DFT results

r²SCAN gives TiMoWAl in P4mm, No. 99 a DOS near E<sub>F</sub> (about ±0.2 eV) of 0.497 states/eV per atom, a mean carrier speed at the Fermi energy of 3.109 10⁵ m/s, an unscreened plasma energy averaged over polarisation directions of 3.079 eV, an unscreened plasma energy in the basal plane of 3.507 eV, a Drude ħω_p (c-axis component) of 1.958 eV and a (ρλ)_avg over directions of 18.71 10⁻¹⁶ Ω m². WC predicts that CaMgAgAuGa in C222<sub>1</sub>, No. 20 has a DOS near E<sub>F</sub> (about ±0.2 eV) of 0.449 states/eV per atom. SCAN+rVV10 gives LaSc<sub>3</sub>S<sub>4</sub> in Pm-3m, No. 221 a DOS near E<sub>F</sub> (about ±0.2 eV) of 0.553 states/eV per atom. GGA-PBEsol gives Ag<sub>2</sub>ZnPbTe<sub>4</sub> in I-42m, No. 121 a DOS near E<sub>F</sub> (about ±0.2 eV) of 0.360 states/eV per atom. r2SCAN+SOC predicts that MgHfZnGa in Pmmm, No. 47 ((010) in-plane biaxial strain of +1.5%) has a DOS near E<sub>F</sub> (about ±0.2 eV) of 0.309 states/eV per atom, a mean carrier speed at the Fermi energy of 6.538 10⁵ m/s, an energy relative to the unstrained structure of 4.342 meV/atom and an average in-plane stress (tensile positive) of 2.614 GPa. SCAN gives Ti<sub>2</sub>RuRh in Fm-3m, No. 225 a DOS near E<sub>F</sub> (about ±0.2 eV) of 0.880 states/eV per atom and a mean carrier speed at the Fermi energy of 3.450 10⁵ m/s. r2SCAN+rVV10 gives MgLaRu<sub>2</sub>Ge<sub>2</sub> in P4mm, No. 99 a DOS near E<sub>F</sub> (about ±0.2 eV) of 0.376 states/eV per atom. HSE predicts that SrZrPt<sub>2</sub> in P4/mmm, No. 123 has a DOS near E<sub>F</sub> (about ±0.2 eV) of 0.430 states/eV per atom and a mean carrier speed at the Fermi energy of 5.473 10⁵ m/s. LAK predicts that Ti<sub>3</sub>NbCN<sub>3</sub> in Pmm2, No. 25 has a DOS near E<sub>F</sub> (about ±0.2 eV) of 0.377 states/eV per atom. r²SCAN predicts that Ca<sub>2</sub>PdAu in Fm-3m, No. 225 ((110) in-plane biaxial strain of -1%) has a DOS near E<sub>F</sub> (about ±0.2 eV) of 0.463 states/eV per atom, a mean carrier speed at the Fermi energy of 6.986 10⁵ m/s, an energy relative to the unstrained structure of 1.361 meV/atom and an average in-plane stress (tensile positive) of -0.973 GPa. vdW-DF2 gives Ti<sub>2</sub>GeC in R3m, No. 160 a DOS near E<sub>F</sub> (about ±0.2 eV) of 0.520 states/eV per atom and a mean carrier speed at the Fermi energy of 3.912 10⁵ m/s. r²SCAN predicts that Pd<sub>5</sub>In in P-6m2, No. 187 has a DOS near E<sub>F</sub> (about ±0.2 eV) of 1.417 states/eV per atom, an unscreened plasma energy averaged over polarisation directions of 3.801 eV, an unscreened plasma energy in the basal plane of 4.153 eV, a Drude ħω_p (c-axis component) of 2.974 eV, a (ρλ)_avg over directions of 11.20 10⁻¹⁶ Ω m² and a ρ<sub>0λ</sub> within the basal plane of 9.202 10⁻¹⁶ Ω m². DFT-LDA gives TiSTe in P-3m1, No. 164 ((0001) in-plane biaxial strain of -1.5%) a DOS near E<sub>F</sub> (about ±0.2 eV) of 0.554 states/eV per atom, an energy relative to the unstrained structure of 4.100 meV/atom and an average in-plane stress (tensile positive) of -1.925 GPa. DFT-LDA gives TiTa<sub>2</sub>Nb<sub>5</sub> in I4/mmm, No. 139 (in the TiTa<sub>2</sub>W<sub>5</sub> lattice) a DOS near E<sub>F</sub> (about ±0.2 eV) of 1.406 states/eV per atom. vdW-DF-cx predicts that Ti<sub>4</sub>GaSi in I422, No. 97 has a DOS near E<sub>F</sub> (about ±0.2 eV) of 0.883 states/eV per atom. PBEsol+D3 gives SnGe<sub>3</sub> in R3m, No. 160 ((0001) in-plane biaxial strain of +1%) a DOS near E<sub>F</sub> (about ±0.2 eV) of 0.071 states/eV per atom.